hexagonal cadmium monosulfide, substitutional vanadium impurity at the cadmium site by r²SCAN+rVV10 → nearest-neighbor V-S distance (charge state 0) 2.41 Å, vanadium displacement from the lattice site in the 0 charge state 0.13 Å